When the Sr$_{Hf}$–Zr$_{Hf}$ complex in baddeleyite-type hafnium(IV) oxide (charge -1, spin 1/2, about C1 symmetry, nucleus: Sr with 7 O at 2.28 to 2.48 Å, part of the defect, 2.37 Å from the atom with the most spin) is calculated with PBEsol on HSE06 geometries (remark: the isotropic part lacks core polarization), the isotropic ⁸⁷Sr hyperfine coupling constant is -13.4 MHz and the dipolar hyperfine coupling constant T of ⁸⁷Sr (A∥ = a$_{iso}$ + 2T) is -5.99 MHz.
We ran r2SCAN on Ru substituting for Sc at the Σ3 (112)[1-10] symmetric tilt grain boundary in L1_2 Al$_{3}$Sc (one solute atom per 1.64 nm²) (remark: not checked against measurements) and found that its solute binding energy at the most stable site relative to a substitutional site in bulk Al$_{3}$Sc, negative if bound is -1.47 eV.
We ran optB86b-vdW on an antiparallel bilayer of GaSe-type InTe sliding from AbbA BaaB to AbbA CbbC stacking (sites lettered from the bottom, anions in capitals) (remark: not checked against measurements) and found that its unit-cell parameter frozen at the single-layer value is 4.310 Å.
We ran PBEsol on the band of the antisymmetric deformation of CH3 bonded to In (4 modes per cell) at the reacting site after the step InMe3 → InMe2* + Me* on bare Rh(111) (1.0 nm² cell) (remark: not checked against measurements; the product may have lower forms) and found that its infrared band strength per cell for out-of-plane polarisation is 0.2 km/mol.
When an In atom (bonded to 6 O; 3.40 Å from the defect) at interstitial H (charge -1; as H on metal; nearest metals In at 1.8 Å, In at 1.9 Å, In at 3.0 Å, In at 3.4 Å and Zn at 3.7 Å) in amorphous InZnO_x (In/Zn = 2/1) is calculated with LAK on r2SCAN geometries (remark: such values missed their lab check, which had only other elements; a learned potential made the glass; usually not the lowest form at this charge; includes a lasting rearrangement of the glass), the ¹¹⁵In nuclear quadrupole coupling constant (C_Q) is -168 MHz.
When an O atom (bonded to 4 In; 3.46 Å from the defect) at interstitial H (charge +1; as a hydroxyl; nearest metals Ga at 2.2 Å, In at 2.6 Å, In at 3.0 Å, Ga at 3.1 Å and In at 3.2 Å) in amorphous In-Ga oxide (In:Ga = 3:1) is calculated with HSE06 on r2SCAN geometries (remark: such values missed their lab check; a learned potential made the glass), the ¹⁷O quadrupolar coupling constant C_Q is 1.86 MHz.
When O solute diffusion along the fcc-Au Σ7 (321)/[-111] symmetric tilt GB is calculated with r2SCAN (remark: this method missed its lab check), the Q along [-111] (formation + migration) is 0.29 eV, the Q along [1-45] (formation + migration) is 0.43 eV, the activation energy in the easiest direction minus the bulk value is -0.28 eV and the activation energy of the triple product sδD_gb minus that of bulk diffusion (easiest direction) is -0.66 eV.
We ran r2SCAN+rVV10//rev-vdW-DF2 on the Langmuir–Hinshelwood step TiF* + H* → Ti* + HF* on the Si/Ti-terminated (0001) face of Ti$_{5}$Si$_{3}$ (remark: the same calculation in rev-vdW-DF2 missed its lab check; run without spin, with rev-vdW-DF2's change with spin added; the program warned about an electronic state) and found that its activation energy relative to the separately adsorbed reactants is 3.36 eV.
We ran r2SCAN molecular dynamics on the recoil ejection of In from the surface of pristine InP(110) (kick along the outward normal to the In atom, which has 3 In-P bonds to the surface and lies 0.64 Å below the highest atom, 1.47 nm² cell at 0 K, one trajectory after a recoil of 6.812 eV) and found that its site-projected magnetic moment of the In (atomic spheres) at 139.29 fs is 0.00 μ_B, its site-projected magnetic moment of the In (atomic spheres) at 168.51 fs is 0.00 μ_B, its site-projected magnetic moment of the In (atomic spheres) at 197.73 fs is 0.00 μ_B and its site-projected magnetic moment of the In (atomic spheres) at 235.29 fs is 0.10 μ_B.
We ran PBEsol on HSE06 geometries on Au on Si's site next to Sn on Si's site in diamond cubic Si in Fd-3m (charge 0, spin 1/2, about Cs symmetry, nucleus: Sn with 3 Si at 2.54 to 2.55 Å and 1 Au at 2.67 Å, part of the defect, 3.83 Å from the atom with the most spin) and found that its Voronoi spin population of the atom is 0.011 electrons.
We ran r2SCAN+rVV10 on the reaction O-AlH2(NMe3)* + H2O → O-AlH(OH)(NMe3)* + H2 (co-reactant's ligand exchange; following O-H* + AlH3(NMe3) → O-AlH2(NMe3)* + H2; the grafted Al is bonded to one O of the surface) on low-cristobalite SiO$_{2}$(101) carrying 4.9 single (Q³) SiOH groups per 100 Å² (1.63 nm² cell) and found that its TS bond length of the new Al-O bond is 1.89 Å, its TS bond length of the new H-O bond is 1.45 Å, its hydrogen-hydrogen distance at the transition state for the bond the reaction forms is 1.04 Å, its transition-state O-H bond length, shorter of the two bonds broken is 1.05 Å, its interatomic O-H distance at the TS for the longer of two bonds that break is 1.19 Å and its saddle-point distance R(Al···H) of the bond broken in the reaction is 1.81 Å.
We ran HSE06 on the Ir$_{Pb}$ defect in tetragonal perovskite lead(II) titanate (with the pure elements as reservoirs) (remark: a hybrid suits this metal reservoir poorly; not checked against measurements) and found that its formation energy for E$_{F}$ in the middle of the band gap is 3.06 eV, its ground-state defect charge for E$_{F}$ − E$_{V}$ = E$_{g}$/2 is -1 e, its ΔE$_{f}$(q = +3) with the Fermi energy at the VBM is 1.32 eV, its ΔE$_{f}$(q = +2) with the Fermi energy at the VBM is 1.42 eV, its ΔE$_{f}$(q = +1) with the Fermi energy at the VBM is 2.10 eV and its ΔE$_{f}$(q = 0) with the Fermi energy at the VBM is 3.19 eV.
We ran r2SCAN+rVV10//rev-vdW-DF2 on the reaction MoO$_{2}$Cl* → MoOCl* + O* on Si-terminated Mo$_{3}$Si(110) precovered with 8.9 O per nm² (1.35 nm² cell) (remark: the same calculation in rev-vdW-DF2 missed its lab check on clean surfaces' barriers; the layer has a lower arrangement that the search missed; the barrier may be far too high, as the path may not begin at the reactant's lowest pose; the surface itself rearranges; the layer rearranges into a higher form than its reference, and a lower one may exist; the clean surface was searched harder than the layer) and found that its transition-state destabilization relative to the clean surface, both energies referenced to the gas (positive = less stable) is -0.31 eV.
We ran HSE06-D3(BJ)//r2SCAN+rVV10 on the reaction AsH3(g) → AsH2* + H* (dissociative adsorption; AsH2 goes to the Ga atom and H to the Sb atom) at two bonded surface atoms (bare Ga and bare Sb) on clean GaAs (110) (1.35 nm² cell) (remark: not checked against measurements) and found that its E$_{ads}$ of the unreacted molecule (negative = bound) is -0.85 eV, its energy change on going from the separated reactants to the product is -0.24 eV and its product energy referenced to the separated reactants, at the energetically preferred site found is -0.79 eV.
When an O atom (bonded to 3 In and 1 Zn; 3.14 Å from the defect) at an O vacancy (charge +2; the missing O was bonded to 4 In; nearest metals In at 2.2 Å, In at 2.4 Å, In at 2.6 Å, Ga at 2.7 Å and In at 2.8 Å) in amorphous multicomponent oxide with In, Ga and Zn cations in a mole ratio of 2:3:1 is calculated with HSE06 on r2SCAN geometries (remark: such values missed their lab check; a learned potential made the glass), the ¹⁷O quadrupolar coupling constant C_Q is -1.85 MHz.
We ran LAK ΔSCF on r2SCAN geometries on an In atom (with a share of the trapped electrons; neighbours O at 2.18, 2.20, 2.35 and 2.49 Å; nearest metal In at 2.78 Å; 4.08 Å from the defect) at interstitial H (charge -1; as a hydroxyl; nearest metals Ga at 2.3 Å, Ga at 2.5 Å, Ga at 2.5 Å, Ga at 2.6 Å and In at 3.0 Å) in amorphous InGaO_x (In/Ga = 1/2) (remark: not checked against measurements; a learned potential made the glass; metals trap two of the electrons, and in HSE06 such forms are almost never as stable as charge +1; includes a lasting rearrangement of the glass; without the cell's charged background, about 0.2 eV higher per unit of positive charge) and found that its In 3d core-level shift (CLS) from the mean In binding energy in the pristine film is -0.50 eV.
When the Ti$_{Ga}$–V$_{O}$ complex in beta-gallium sesquioxide (on the Ga site with 6 O neighbours at a mean 2.00 Å and the O site with 4 Ga neighbours at a mean 2.01 Å, net spin 0 μB at charge +3 and 1 μB at charge +2) is calculated with HSE06 (remark: one charge is never the lowest (negative U); the pair isn't bound at some charges; from an extrapolated curve; such barriers missed their lab check, and real ones can be far lower), the classical barrier to electron trapping by the defect in charge state +3, from configuration-coordinate curves is 0.01 eV.
When a Si dangling bond (backed by two Ge and one Si) with added OH (charge 0; 0.3 Å into the amorphous SiO2 from the Si0.75Ge0.25/SiO2 interface at the channel's lower face; nearest its centre are O at 0.5 Å, H at 1.0 Å and Si at 1.3 Å) in a stack of HfO$_{2}$/SiO$_{2}$/Si$_{0.75}$Ge$_{0.25}$(001) (channel strained to Si) is calculated with PBEsol on HSE06 geometries (remark: atoms' shifts narrowly missed their lab check; one small model of the interface; the alloy is an ordered stand-in), the Si 2p ΔBE due to the defect (initial state, single atom, r = 1.3 Å from the defect centre) is 0.63 eV, the Ge 2p ΔBE due to the defect (initial state, single atom, r = 2.9 Å from the defect centre) is -0.01 eV, the O 1s ΔBE due to the defect (initial state, single atom, r = 2.9 Å from the defect centre) is -0.10 eV, the Si 2p ΔBE due to the defect (initial state, single atom, r = 3.0 Å from the defect centre) is 0.06 eV, the Ge 2p ΔBE due to the defect (initial state, single atom, r = 3.0 Å from the defect centre) is -0.03 eV and the O 1s ΔBE due to the defect (initial state, single atom, r = 3.0 Å from the defect centre) is -0.20 eV.
We ran r2SCAN on hafnium disilicide in Cmcm, no. 63 (C49 structure, axes c < a < b, in tension along [100], other stresses relaxed) and found that its lateral strain ε$_{lat}$ parallel to [010] at 1% axial extension is -0.3 %, its lateral strain ε$_{lat}$ parallel to [010] at 2.5% axial extension is -0.8 %, its lateral strain ε$_{lat}$ parallel to [010] at 5% axial extension is -1.5 %, its lateral strain ε$_{lat}$ parallel to [010] at 7.5% axial extension is -2.0 % and its lateral strain ε$_{lat}$ parallel to [010] at 10% axial extension is -2.6 %.
We ran ωB97X-D3(BJ) on the gas-phase protolysis Pt(MeCp)(CH3)3 + PH$_{3}$ → Pt(CH$_{3}$)$_{3}$(PH$_{2}$) + MeCpH (MeCpH: 1-methylcyclopentadiene) and found that its entropy of activation at 298 K and 1 bar (singlet pathway, from separated reactants) is -158.9 J/(mol K) and its zero-point energy of the singlet transition state relative to the separated reactants is -1.0 kJ mol⁻¹.
We ran RPBE//rev-vdW-DF2 on the reaction Al(CH3CH(CH2)CH3)3* → Al(CH3CH(CH2)CH3)2* + CH3CH(CH2)CH3* on Al-terminated θ-CuAl2(001) precovered with 5.5 I per nm² (1.83 nm² cell) (remark: it may split as it lands; the surface itself rearranges; the layer rearranges into a higher form than its reference, and a lower one may exist; the search may have missed a lower arrangement of the layer; only an estimate, as no saddle converged; the reactant is unbound in this method, so this means little) and found that its reaction barrier measured from the adsorbed reactant is 1.45 eV.
We ran rev-vdW-DF2 on MoH2Cp2 adsorbed on Mo(110) precovered with 11.4 O per nm² (1.75 nm² cell) (remark: an adsorbate's ring lies on the surface, and has nearly left its metal; the layer has a lower arrangement that the search missed) and found that its sum of net atomic Bader charges over the adsorbate is -0.17 e and its ΔΦ$_{ads}$ is -1.20 eV.
When the decomposition of SiClCH3* into SiCH3* and Cl* over Ni/Si-terminated NiSi(010) (lattice constants ordered b < a < c) is calculated with RPBE//rev-vdW-DF2 (remark: not checked against measurements), the reaction energy with each species adsorbed separately is -0.32 eV.
We ran HSE06 on the Be$_{C}$–V$_{C}$ complex in diamond (carbon) (charge +1, spin 1/2, about Cs symmetry, nucleus: C with 4 C at 1.52 to 1.56 Å, 3.99 Å from the atom with the most spin, mean of 4 alike) (remark: may not be the lowest state of this charge) and found that its ¹³C Fermi contact term a is 12.6 MHz, its axial component b of the carbon-13 hyperfine tensor (A∥ = a + 2b) is 1.82 MHz, its Voronoi spin population of the atom is 0.015 electrons, its s-orbital spin population in the atom's PAW sphere is 0.002 electrons and its PAW-sphere p spin population of the atom is 0.008 electrons.